DFT results

* monoclinic CaAgScS₃ [P2₁/m]: r²SCAN shifted to the HSE06 gap long-wavelength refractive index 2.58, high-frequency dielectric constant 6.65, n(589 nm) 2.80, birefringence Δn at long wavelengths 0.035, birefringence at 589 nm 0.073, threshold energy for direct absorption of 1 per micrometer 2.52 eV
* orthorhombic CaLu₂S₄ [Pnma]: r²SCAN shifted to the HSE06 gap long-wavelength refractive index 2.38, high-frequency dielectric constant 5.67, n(589 nm) 2.50, birefringence Δn at long wavelengths 0.083, birefringence at 589 nm 0.105, threshold energy for direct absorption of 1 per micrometer 3.29 eV
* Sr2GeSe3 [C2/c]: r²SCAN+rVV10 shifted to the HSE06 gap long-wavelength refractive index 2.61, high-frequency dielectric constant 6.80, n(589 nm) 2.86, birefringence Δn at long wavelengths 0.137, birefringence at 589 nm 0.165, Abbe no. 7.4
* Cs4CdU3O12 [Im-3m]: r²SCAN shifted to the HSE06 gap long-wavelength refractive index 2.09, high-frequency dielectric constant 4.35, n(589 nm) 2.15, Abbe no. 21, threshold energy for direct absorption of 1 per micrometer 3.96 eV, calculated absorption onset relative to the band gap 0.32 eV
* rhombohedral Sr₃CaCoO₆ [R3̄c]: r²SCAN+U shifted to the HSE06 gap long-wavelength refractive index 2.10, high-frequency dielectric constant 4.43, n(589 nm) 2.23, birefringence Δn at long wavelengths 0.043, birefringence at 589 nm 0.050, Abbe no. 10
* monoclinic magnesium fluoroborate [C2/m]: r²SCAN+rVV10 shifted to the HSE06 gap long-wavelength refractive index 1.34, high-frequency dielectric constant 1.80, n(589 nm) 1.35, birefringence Δn at long wavelengths 0.019, birefringence at 589 nm 0.019, Abbe no. 160
* rhombohedral K₂TiMo₃O₁₂ [R3̄m]: r²SCAN shifted to the HSE06 gap long-wavelength refractive index 2.38, high-frequency dielectric constant 5.67, n(589 nm) 2.57, birefringence Δn at long wavelengths 0.062, birefringence at 589 nm 0.060, Abbe no. 9.3
* monoclinic CdF₄ [C2/m]: r²SCAN+rVV10 shifted to the HSE06 gap long-wavelength refractive index 1.57, high-frequency dielectric constant 2.45, n(589 nm) 1.59, birefringence Δn at long wavelengths 0.328, birefringence at 589 nm 0.360, Abbe no. 39